Calculated properties

Task: estimate the SevenNet-l3i5 (machine-learned potential) result for trigonal MgCu$_5$S$_5$Se (No. 156).
Answer: K$_0$ 82 GPa

Q: What does PET-OMat-S (machine-learned potential) give for tetragonal MoCo$_4$Ga$_3$ (No. 123)?
A: The K$_0$ is 190 GPa.

Task: estimate the PET-OMAD-S (machine-learned potential) result for Cu2Sn3GeTe6 (C2/m).
Answer: K$_0$ 57 GPa

Task: estimate the r2SCAN result for MgCu2SiSe4 (I-42m).
Answer: K$_0$ 67 GPa

Task: estimate the SevenNet-0 (machine-learned potential) result for Hf5C4O (Immm).
Answer: K$_0$ 234 GPa

Q: What does SevenNet-0 (machine-learned potential) give for TiMo3 (Fm-3m) (at 5 GPa)?
A: The K$_0$ is 245 GPa.

Q: What does PBEsol give for tetragonal Al$_4$P$_3$Bi (No. 121) (lattice parameters set to Ga$_4$P$_3$Bi values)?
A: The K$_0$ is 77 GPa.

Task: estimate the rVV10 result for Nb5Te2 (I4/mmm).
Answer: K$_0$ 71 GPa

Task: estimate the EAM (force field) result for monoclinic Co$_3$PtAl$_2$ (No. 8) (remark: doubtful: it relaxed to a cell whose proportions differ from the given one's by over 8%).
Answer: K$_0$ 152 GPa

Task: estimate the SOGGA result for trigonal Sr$_3$Ag$_2$Zn$_2$Sb$_4$ (No. 164).
Answer: K$_0$ 49 GPa

Task: estimate the HSE06+D3(BJ) result for monoclinic C$_3$H$_5$AuClN (No. 11).
Answer: K$_0$ 9 GPa

Q: What does HSE06 give for tetragonal Ru$_2$AgNiAl$_4$ (No. 99)?
A: The K$_0$ is 157 GPa.

Task: estimate the MACE-MPA-0 (machine-learned potential) result for orthorhombic NiIn$_2$O$_4$ (No. 74).
Answer: K$_0$ 144 GPa

Task: estimate the r2SCAN result for V2Ti4C3N3 (P3m1).
Answer: K$_0$ 264 GPa

Task: estimate the r2SCAN result for rhombohedral LiUO$_3$ (No. 167).
Answer: K$_0$ 131 GPa

Task: estimate the BEEF-vdW result for rhombohedral Sr$_2$SI$_2$ (No. 166).
Answer: K$_0$ 14 GPa